Compound	Symmetry	Case	Functional	Calculated band gap [eV]	experiment
MoCr₃Al₂C₂	P3m1, no. 156	-	HSEsol	0.00	-
Ni₃AgIn₄	P4/mmm, no. 123	P4/mmm atomic arrangement with 50% mixed pairs	AM05	0.00	-
VMoNi14	Imm2	-	r2SCAN+rVV10	0.00	-
Al₄GaAs₅	I-4, no. 82	-	MGGAC	2.30	-
InAl3P3As	P3m1	on the lattice of GaAl3P3As	HSE06 hybrid DFT	2.08	-
Ta2AlC MAX phase	P63/mmc	at 15 GPa	HSE06 hybrid DFT	0.00	Ta2AlC (211 MAX phase, P63/mmc) at ambient pressure: band gap = 0 eV (a metal, no gap)
Cu₂HgIn₂Se₅	Cm, no. 8	-	HSE06 hybrid DFT	0.40	-
Ga₂Sb₂Se₃Te₃	P2/m, no. 10	-	optB88-vdW	0.00	-
C7H4Cl2Se	P21/m	-	HSE06+D3(BJ)	1.86	-
Zr₅Se₆Te₄	P-3m1, no. 164	-	r2SCAN meta-GGA	0.00	-
Cs₃Ag₂I	P4/mmm, no. 123	uniaxial strain ∥ [100]: +3%	PBEsol+D3	0.25	-
SrZn5Bi4	P-3m1	-	HSE06 hybrid DFT	0.00	-
Mg₂SSe	I4₁/amd, no. 141	-	evGW0@r2SCAN	3.93	-
BaAgSn₆	P4/mmm, no. 123	-	HSEsol	0.00	-
Rb₂SrCdBi₂	P-4m2, no. 115	-	HSE06 hybrid DFT	0.54	-
La₂Pd₂O₇	Fd-3m, no. 227	-	HISS	2.89	-
Pd2Ge3	P63/mmc	-	HSEsol	0.00	-
Cs₆H₂ClF₃	Cm, no. 8	-	HSE06 hybrid DFT	4.15	-
KAt	F-43m, no. 216	-	HSE06 hybrid DFT	4.15	-
PbGe₃C₂	P3m1, no. 156	(11-20) biaxial strain, ε = -2.25%	HSE06 hybrid DFT	0.00	-
S	Pnnm	-1.5% biaxial strain in the (001) plane	evGW0@r2SCAN	3.70	unstrained S (Fddd): band gap = 2.5 eV
BaSrW₂O₈	I-4, no. 82	-	LC-ωPBE	11.81	-
Y₅NiTe₄	I4/m, no. 87	-	PBEsol+DMFT	0.00	-
CoCuAl	I4mm, no. 107	uniaxial strain ∥ [100]: +1.5%	HSE06 hybrid DFT	0.00	-
AuAg₄	I4/m, no. 87	-	r2SCAN meta-GGA	0.00	-
rhombohedral LaCuO₃	-	uniaxial strain ∥ [0001]: -3%, transverse dimensions constant	HSE06 hybrid DFT	0.00	-
BaGeAs₂O₈	C2/m, no. 12	+1.6% biaxial strain parallel to (001), zero out-of-plane strain	HSE12	5.32	-
PbHg3SSe3	P3m1	-4.5% biaxial strain in the (0001) plane, other dimensions held	HSE06 hybrid DFT	0.79	-
Ba₃CaTa₄Ir₄	I4mm, no. 107	-	DFT (PBEsol)	0.00	-
Ag₂SbScSe₄	Ama2, no. 40	in the unit cell of Ag₂SbGaSe₄	HSE06 hybrid DFT	0.58	-
AuPd2NiSn2	P3m1	-	HSE06 hybrid DFT	0.00	-
La2ScInO6	P21/c	-	DFT (PBEsol)	3.69	-